Calculations on trigonal TiBaTeO6 in P-31c with r2SCAN yield a strongest infrared line of 423 cm-1, a strongest infrared line's intensity of 1952 km/mol, a total infrared intensity of 7746 km/mol and a highest polar longitudinal frequency of 723 cm-1. Calculations on orthorhombic CrBiO4 in Cmcm with r²SCAN+U and HSE06 yield a strongest infrared line of 846 cm-1, a strongest infrared line's intensity of 2193 km/mol, a total infrared intensity of 6739 km/mol and a highest polar longitudinal frequency of 987 cm-1. Calculations on tetragonal ZnYSbO in P4/nmm with r2SCAN yield a strongest infrared line of 330 cm-1, a strongest infrared line's intensity of 1662 km/mol, a total infrared intensity of 3540 km/mol and a highest polar longitudinal frequency of 521 cm-1. With r²SCAN and HSE06, we obtain for monoclinic Cu3NaF7 in C2/c a strongest infrared line of 466 cm-1, a strongest infrared line's intensity of 428 km/mol, a total infrared intensity of 2125 km/mol and a highest polar longitudinal frequency of 618 cm-1. Calculations on rhombohedral RhNiF6 in R-3 with r²SCAN+U and HSE06 yield a strongest infrared line of 570 cm-1, a strongest infrared line's intensity of 1245 km/mol, a total infrared intensity of 2313 km/mol and a highest polar longitudinal frequency of 667 cm-1. With r2SCAN, we obtain for trigonal TaZrBiO6 in P-31c a strongest infrared line of 242 cm-1, a strongest infrared line's intensity of 4857 km/mol, a total infrared intensity of 14088 km/mol and a highest polar longitudinal frequency of 685 cm-1. Calculations on triclinic CoCuAs2O7 in P1 with r²SCAN+U and HSE06 yield a strongest infrared line of 772 cm-1, a strongest infrared line's intensity of 1168 km/mol, a total infrared intensity of 6849 km/mol and a highest polar longitudinal frequency of 989 cm-1. With r²SCAN+rVV10 and r²SCAN, we obtain for MgCdSn2P4 in I-4 a strongest infrared line of 351 cm-1, a strongest infrared line's intensity of 751 km/mol, a total infrared intensity of 2896 km/mol and a highest polar longitudinal frequency of 377 cm-1. Calculations on ZnIn4P4S in R3m with r²SCAN+rVV10 and r²SCAN yield a strongest infrared line of 314 cm-1, a strongest infrared line's intensity of 1564 km/mol, a total infrared intensity of 3692 km/mol and a highest polar longitudinal frequency of 366 cm-1. With r2SCAN, we obtain for triclinic AlAg2AsS4 in P1 a strongest infrared line of 503 cm-1, a strongest infrared line's intensity of 519 km/mol, a total infrared intensity of 2636 km/mol and a highest polar longitudinal frequency of 526 cm-1. Calculations on triclinic ZnC6H2O4N2·2H2O in P-1 with r²SCAN+rVV10 and r²SCAN yield a strongest infrared line of 3389 cm-1, a strongest infrared line's intensity of 4887 km/mol, a total infrared intensity of 15721 km/mol and a highest polar longitudinal frequency of 3451 cm-1. With r²SCAN+rVV10 and r²SCAN, we obtain for beta-TeO2 a strongest infrared line of 363 cm-1, a strongest infrared line's intensity of 1172 km/mol, a total infrared intensity of 2527 km/mol and a highest polar longitudinal frequency of 720 cm-1. Calculations on orthorhombic AlSr2SbTe5 in Cmc21 with r²SCAN+rVV10 and r²SCAN yield a strongest infrared line of 60 cm-1, a strongest infrared line's intensity of 349 km/mol, a total infrared intensity of 2690 km/mol and a highest polar longitudinal frequency of 354 cm-1. Calculations on rhombohedral GeP2S6 in R3 with r²SCAN+rVV10 and r²SCAN yield a strongest infrared line of 560 cm-1, a strongest infrared line's intensity of 1378 km/mol, a total infrared intensity of 3371 km/mol and a highest polar longitudinal frequency of 587 cm-1. With r2SCAN, we obtain for rhombohedral Bi6TeO12 in R-3 a strongest infrared line of 239 cm-1, a strongest infrared line's intensity of 3360 km/mol, a total infrared intensity of 19515 km/mol and a highest polar longitudinal frequency of 682 cm-1. With r²SCAN+U and HSE06, we obtain for monoclinic ScFeBa2O5 in P21/m a strongest infrared line of 530 cm-1, a strongest infrared line's intensity of 1182 km/mol, a total infrared intensity of 8196 km/mol and a highest polar longitudinal frequency of 737 cm-1.